Calculated properties

- Ba2LuBiO6 (R-3): r²SCAN calculated density 8.09 g/cm^3, decomposition energy ΔE_d (compound minus competing phases) -98 meV per atom, cohesive energy 5.45 eV atom⁻¹